Calculated properties

AuSi15B8P8 (C2), (22-3)-oriented surface by r2SCAN -> surface energy per unit area 1.46 J m⁻²